Simulation summary

| crystal | space group | system | method | result |
|---|---|---|---|---|
| Sc3RuPd2 | P4/mmm | (110) surface, 9.1 Å film | r2SCAN meta-GGA | work function 3.91 eV |
| GaNbO4 | C2/m | - | r2SCAN meta-GGA | mean electron effective mass 1.77 m_e |
| MgCdZn2Se4 | Cm | (010) surface, 8.2 Å film | HSE06 hybrid DFT | electron affinity 3.59 eV |
| Cu2AlTeSe2 | Cmc21 | (100) surface, 5.9 Å film | DFT (PBEsol) | surface energy 0.36 J/m2 |
| ordered Sr1.5Ca0.5Zn | P4/mmm | - | PET-OMat-S (machine-learned potential) | lowest optical phonon at the zone centre (negative if imaginary) 44.16 cm⁻¹ |
| Ta3O7F | Cmmm | S_O (site 3 of 3), dopant: S, 7.14% | HSE06 hybrid DFT | lattice constant a 6.528 Å; lattice constant b 11.19 Å; lattice constant c 3.780 Å; mean distance from the doped site to its 3 nearest neighbours 2.435 Å; change in volume per atom 4.375 % |
| MoRu2 | P6_3/mmc | (0001) slab, slab thickness = 13.0 Å | rMS-RPBEl | surface energy 2.20 J/m2 |
| TaCoAl5 | P4/mmm | Ir_Co, 1 out of 4 | TM | density of states within about 0.4 eV of the Fermi level 0.475 states/eV per atom |